Computed values

When Co2Ga3La3 (C2/m, No. 12) is calculated with PBEsol, the elastic Debye temperature is 258.7 K.

When AlCaFGeO4 (C2/c, No. 15) is calculated with HSE06, the elastic Debye temperature is 602.3 K.

We ran Stillinger-Weber (force field) on CdHg6S4Te6Zn3 (Pm, No. 6) and found that its elastic Debye temperature is 173.0 K.

When Mo2NiRu (I4/mmm, No. 139) is calculated with PBEsol, the elastic Debye temperature is 490.2 K.

When Ca6SeTe5 (C2/m, No. 12) is calculated with PBEsol, the elastic Debye temperature is 261.3 K and the hole mass (harmonic mean over directions) is 0.314 m_e.

When NaLi2AgI4 (I-42m) is calculated with PBEsol, the elastic Debye temperature is 97.70 K.

When CaLaPdAg (Pm) is calculated with PBEsol, the elastic Debye temperature is 202.3 K.

When AsBaGeP (I2_12_12_1, No. 24) is calculated with SOGGA11, the elastic Debye temperature is 222.8 K.

When Ge2O8TiZr (I-4, No. 82) is calculated with PBEsol, the elastic Debye temperature is 563.7 K.

When RuFeAl2 (Fm-3m) is calculated with PBEsol, the elastic Debye temperature is 542.6 K.

We ran PBEsol on CaMgAu2 (R-3m) and found that its elastic Debye temperature is 192.5 K.

When Cu4InNi2Sn (Imma, No. 74) is calculated with PET-OMat-S (machine-learned potential), the elastic Debye temperature is 283.1 K.

When PSbSnSr2 (P2_1/m, No. 11) is calculated with PBEsol, the elastic Debye temperature is 175.0 K.

When AgAlLaY (P4mm, No. 99) is calculated with PBEsol, the elastic Debye temperature is 240.3 K.

We ran r2SCAN on CdInLiSeTe2 (P1, No. 1) and found that its elastic Debye temperature is 172.4 K.

When Al2V5 (C2/m, No. 12) is calculated with PBEsol, the elastic Debye temperature is 486.6 K.

When Co2NiSi2Ti (P2_1/m, No. 11) is calculated with PBEsol, the elastic Debye temperature is 511.2 K.

We ran MACE-MPA-0 (machine-learned potential) on Ir2Mn3Se8 (C2/m, No. 12) (remark: not the ground state) and found that its elastic Debye temperature is 176.9 K.

When SSeTeY2 (Imm2, No. 44) is calculated with HSE06, the elastic Debye temperature is 242.5 K.

When IrCuS3 (C2/m) is calculated with SevenNet-l3i5 (machine-learned potential), the elastic Debye temperature is 247.2 K.

When Sc2Ni2Si (Immm) is calculated with PBEsol, the elastic Debye temperature is 414.9 K.

We ran PBEsol on MoNi2 (P6/mmm, No. 191) and found that its elastic Debye temperature is 483.0 K.

We ran PBEsol on AgCa6Ga5 (Cmmm, No. 65) and found that its elastic Debye temperature is 296.8 K.

When Au5SnY6 (Cmmm, No. 65) is calculated with PBEsol, the elastic Debye temperature is 203.0 K.